DFT results

With r2SCAN+rVV10 with HSE06 band edges, we obtain for a F$_{O}$ center in tetragonal K$_{4}$Ru$_{2}$OCl$_{10}$ (potassium μ-oxo-bis(pentachlororuthenate(IV))) (space group I4/mmm, No. 139) a zero phonon line (hole capture at charge 0) of 1.18 eV, a relaxation energy (hole capture at charge 0) of 0.21 eV, a mean phonon energy (hole capture at charge 0) of 31 meV, a lower bound on the Huang Rhys factor (hole capture at charge 0) of 6.7, a classical barrier to nonradiative capture (hole capture at charge 0) of 1.16 eV and an emission peak if radiative (hole capture at charge 0) of 0.98 eV.

With HSE, we obtain for the (111) surface of Na3NiH5 (space group Cmcm) (ending in Na over Na, from the bulk band edges) an ionization potential of 2.8 eV.

Calculations on a Sb$_{W}$ center in monoclinic WO$_{3}$ (tungsten(VI) oxide) (space group P2$_{1}$/c, No. 14) with r2SCAN with HSE06 band edges yield a unpaired electrons (charge +2) of 1, a unpaired electrons (charge +1) of 0.00, a unpaired electrons (charge 0) of 1 and a unpaired electrons (charge -1) of 0.00.

With r²SCAN, we obtain for a (101) slab of tetragonal LaZnSbO (space group P4/nmm, No. 129) (La-terminated, with ZnO beneath, from the bulk band edges) an electron affinity of 2.6 eV.

With RPA+ on HSE06's orbitals, we obtain for Br migration by the interstitial mechanism in GaSb (zinc-blende, charge -1) (remark: In r2SCAN, at the highest saddle, a mostly filled level lies 0.26 eV above the host's conduction edge, so with that method's gap the defect may not hold this charge there; not checked against measurements) a migration barrier (in all three dimensions) of 0.89 eV.

Calculations on a random alloy of YMgAl$_{1-x}$In$_{x}$ (x = 0.524) (space group P$\bar{6}$2m, No. 189) with r²SCAN yield a mixing energy of 1.8 meV/atom, an interaction parameter of 0.021 eV per shared site, a density of 4.19 g/cm³ and a volume above Vegard's law of 0.0 %.

Calculations on a V$_{Nd}$ center in triclinic NdMoO$_{4}$Br (space group P$\bar{1}$, No. 2) (Wyckoff 2i, at 0.14 0.13 0.73 in direct coordinates) with r2SCAN with HSE06 band edges (remark: 4f levels left out) yield a transition level above valence band (+1/-1) of 0.44 eV, a transition level below conduction band (+1/-1) of 2.62 eV, a transition level above valence band (-1/-2) of 1.41 eV, a transition level below conduction band (-1/-2) of 1.66 eV, a transition level above valence band (-2/-3) of 1.63 eV and a transition level below conduction band (-2/-3) of 1.44 eV.

With r2SCAN with HSE06 band edges, we obtain for a F$_{O}$ center in pyrochlore lutetium stannate (Wyckoff position 48f (0.41, 0.12, 0.12), at the chemical potential limit most favorable to the defect) a formation energy with Fermi level in mid gap of 0.00 eV.

With r2SCAN with HSE06 band edges, we obtain for a S$_{O}$ center in triclinic In$_{2}$O(PO$_{4}$) (space group P$\bar{1}$, No. 2) (Wyckoff 2i, at 0.26 0.99 0.04 in direct coordinates) a unpaired electrons (charge +2) of 0.00, a unpaired electrons (charge +1) of 1 and a unpaired electrons (charge 0) of 0.00.

Calculations on a (110) slab of tetragonal MgBeSn$_{2}$P$_{4}$ (space group I$\bar{4}$, No. 82) (P-terminated, with MgSn beneath, from the bulk band edges) with r²SCAN yield an ionization potential of 5.2 eV.

Calculations on monoclinic ordered Zr$_{0.5}$Ti$_{0.5}$Te$_{2}$ (space group P2/m, No. 10) with r2SCAN+rVV10 yield a states at Fermi level with spin-orbit coupling of 0.37 per eV per atom.

With r2SCAN with HSE06 band edges, we obtain for a N$_{O}$ center in rhombohedral ScInO$_{3}$ (space group R$\bar{3}$, No. 148) (Δμ at the growth limit of lowest defect ΔH$_{f}$) (remark: further charges may be stable) a formation energy with Fermi level in mid gap of 3.01 eV.

With r²SCAN, we obtain for a (101) slab of orthorhombic Ti$_{3}$RuO$_{8}$ (space group Immm, No. 71) (terminated by a half-occupied layer of O, with a half-occupied layer of RuO$_{2}$, a half-occupied layer of O and Ti beneath) an outer atoms move out from slab middle (O) of -0.09 Å.

With r2SCAN with HSE06 band edges, we obtain for a V$_{F}$ center in rhombohedral BaTiF$_{6}$ (barium hexafluorotitanate) (space group R$\bar{3}$m, No. 166) a transition level above valence band (+1/0) of 5.61 eV and a transition level below conduction band (+1/0) of 1.11 eV.

Calculations on Zr$_{i}$ migration in zinc-blende gallium(III) arsenide (1+ charge state, unpaired electrons: 3) with HSE (remark: If the spin changes on the way, to 1 unpaired electrons, the barrier in r2SCAN could be as low as 1.26 eV) yield a migration barrier (in all three dimensions) of 2.23 eV.

With r2SCAN+rVV10 with HSE06 band edges, we obtain for a C$_{As}$ center in orthorhombic K$_{2}$GeAs$_{2}$ (space group Ibam, No. 72) (Δμ at the growth limit of lowest defect ΔH$_{f}$) a formation energy with Fermi level at valence band top (charge +2) of 3.24 eV, a formation energy with Fermi level at valence band top (charge +1) of 3.25 eV, a formation energy with Fermi level at valence band top (charge 0) of 3.06 eV and a formation energy with Fermi level at valence band top (charge -1) of 3.92 eV.

Calculations on a (010) slab of orthorhombic ordered Hg$_{0.5}$Zn$_{0.5}$Te (space group Pmc2$_{1}$, No. 26) (HgTe-terminated, with Zn beneath) with r2SCAN+rVV10 yield a surface energy of 0.3 J/m2.

With r²SCAN, we obtain for a (011) slab of orthorhombic La$_{4}$PtAu$_{3}$ (space group Pmm2, No. 25) (La-terminated, with La and Pt beneath) a work function of 2.7 eV.

Calculations on S vacancy in RuPS (space group P21/c) with r2SCAN with HSE06 band edges yield an emission width at 300 K (hole capture at charge 0) of 0.21 eV.

With HSE, we obtain for a (001) slab of triclinic Ba$_{3}$Ge$_{2}$B$_{6}$O$_{16}$ (space group P$\bar{1}$, No. 2) (O-terminated, with Ge, O, O and O beneath, from the bulk band edges) an electron affinity of 4.8 eV.

Calculations on a random alloy of VAlO3 (space group C2/c) with r2SCAN+U yield a volume of 9 Å³/atom.

Calculations on Te on Sb's site in BaMg2Sb2 (space group P-3m1) (in the growth that favours it most) with r2SCAN+rVV10 with HSE06 band edges yield a formation energy with Fermi level in mid gap of 0.04 eV.

With r²SCAN, we obtain for a (001) slab of tetragonal SrPd$_{2}$GaAl (space group P4/nmm, No. 129) (Pd-terminated, with 2 Ga beneath and, on the other side, Sr-terminated, with Al beneath) a mean surface energy of 1.14 J/m² and a mean tensile surface stress averaged over directions of -0.2 N/m.

Calculations on N on O's site in forsterite (Mg2SiO4) (space group Pnma) (site 4c at 0.41 0.25 0.27) with HSE yield a transition level above valence band (+1/0) of 0.96 eV, a transition level below conduction band (+1/0) of 5.73 eV, a transition level above valence band (0/-1) of 2.76 eV and a transition level below conduction band (0/-1) of 3.94 eV.